Simulation summary

Rb2AcPuO6 in #225 by r2SCAN → distance between the nearest plutonium and oxygen atoms 2.01 Å, distance between the nearest actinium and oxygen atoms 2.47 Å, distance between the nearest rubidium and oxygen atoms 3.17 Å
Sc3TaIr4 in #139 by r2SCAN → spectral reflectance R(λ) at 450 nm 39 %, spectral reflectance R(λ) at 550 nm 42 %, spectral reflectance R(λ) at 633 nm 51 %, spectral reflectance R(λ) at 650 nm 53 %